the reaction Zn(C2H5)2* → Zn(C2H5)* + C2H5* on Rh(111)
functional: rev-vdW-DF2
remark: this method missed its lab check; it probably has a faster way to split; no saddle, as the path falls straight to the products; a reactant or product has no intact minimum
E_max of the proposed path vs. gas-phase reactant: -1.42 eV

clean W(110), reaction HfCpCl3 → Hf(C5H5)Cl2* + Cl* (HfCpCl3 = trichloro(cyclopentadienyl)hafnium), 1.13 nm² supercell, gas pressure 10 Pa
functional: transition-state theory on optB88-vdW//r²SCAN+rVV10
remark: r2SCAN+rVV10 missed its lab check on sticking probabilities; an upper limit; no saddle was found
lg of the reactive collision probability at the surface at 250 °C: 0.0

polar orthorhombic (Pca21) HfO₂ with Sc on 12.5% of the cation sites and compensating vacancies on 3.12% of the O sites, (111)-oriented film, ε = +2% (biaxial), one Hf₂₈Sc₄O₆₂ special quasirandom structure, monodomain, x1 along the long cell axis, x3 along P referenced to fluorite
functional: r²SCAN+rVV10
piezoelectric tensor component e33 at fixed internal coordinates: 0.54 C/m2
e33^int: -0.95 C/m2
frozen-ion elastic constant C33: 425 GPa

overlayer of bromine adatoms on the ZrSi₂(021) slab terminated by Si (bulk axes c < a < b), lateral cell area: 0.92 nm²
functional: harmonic free energies on rev-vdW-DF2
remark: not checked against measurements; rough, and ignores reactions; a lower bound, as no denser layer was counted
thermodynamic equilibrium coverage (T = 200 °C, p = 10 Pa Br₂): 9.8 per nm²
thermodynamic equilibrium coverage (T = 300 °C, p = 10 Pa Br₂): 9.8 per nm²
thermodynamic equilibrium coverage (T = 400 °C, p = 10 Pa Br₂): 9.8 per nm²

the reaction H2* + I* → HI* + H* on Si-terminated TiSi(210) (axes b < c < a)
functional: rev-vdW-DF2
breaking H–H bond length in the transition state: 1.43 Å
length of the forming H-I bond in the transition state: 1.73 Å
transition-state imaginary-mode wavenumber with immobile slab atoms, sign dropped: 187 1/cm
net Bader charge of the adsorbate at the transition state: -0.53 e
ZPE difference between transition state and initial state: -0.15 eV

TaN (tantalum nitride) in P-62m, neutral Ta vacancy (V_Ta)
functional: optB86b-vdW on r²SCAN geometries
remark: not checked against measurements
defect formation energy with the Ta chemical potential set to bulk Ta: 2.82 eV

surface reaction MoO₂(CH₃)Br(ads) + H(ads) → MoO₂Br(ads) + CH₄(ads) on Mo(110)
functional: r²SCAN+rVV10//rev-vdW-DF2
remark: this method puts whole depositions too far uphill
Δ_rE for separately adsorbed species: 0.67 eV

Au (gold) in Fm-3m, Ti on a lattice site (Ti_Au)
functional: PBEsol
remark: it's magnetic in only some functionals
μ_Ti of the defect atom (local, > 0 if aligned with the cell moment): 0.00 μ_B

a-InGaZnO₄ obtained at a quenching rate of 270 K ps⁻¹, O atom (bonded to 2 In and 2 Zn; 2.81 Å from the defect) at interstitial H (charge -1; as a hydroxyl; nearest metals Zn at 2.2 Å, Zn at 2.3 Å, In at 2.5 Å, In at 2.6 Å and In at 2.7 Å)
functional: HSE06 on r²SCAN geometries
remark: such values missed their lab check; a learned potential made the glass; metals trap two of the electrons, and in HSE06 such forms are almost never as stable as charge +1; includes a lasting rearrangement of the glass
¹⁷O C_Q: -1.72 MHz

dissociation of MoSF₂ into MoSF and F in the gas phase
functional: B2GP-PLYP-D3(BJ)//ωB97X-D3(BJ)
remark: not checked against measurements; spin-contaminated
ΔE_diss(0 K): 5.29 eV

the aqueous equilibrium [Cu(H2O)6]²⁺ + C2H4N4 ⇌ [Cu(C2H4N4)(H2O)5]²⁺ + H2O, ligand, in any protonation state: 3-amino-1,2,4-triazole
functional: ωB97M-V/SMD//B3LYP-D4 with no outer waters
remark: this method missed its lab check; the method's mean absolute error on like measurements is 8.1 log units
log10 K_assoc at T = 25 °C: 5.2
standard free energy of reaction (ΔG°_r, 25 °C): -29.9 kJ/mol

c-boron nitride
functional: HSE06 (partly with r²SCAN force constants)
frequency of the highest phonon mode: 39.5 THz
direction-averaged v_ST: 10.5 km s⁻¹
direction-averaged v_FT: 11.4 km s⁻¹
orientation-averaged P-wave velocity V_P: 16.6 km s⁻¹